Simulation summary

Formula  Symmetry  System  Theory  Remark  a_iso(⁶⁷Zn) [MHz]  Axial hyperfine parameter b(⁶⁷Zn) (where A∥ = a + 2b) [MHz]
wurtzite ZnO  P63mc  Ag on Zn's site next to Mg on Zn's site, charge +1, spin 1, about C1 symmetry, nucleus: Zn with 4 O at 1.95 to 2.02 Å, 3.41 Å from the atom with the most spin  DD-PBE0 on HSE06 geometries  the isotropic part lacks core polarization  -5.74  -0.64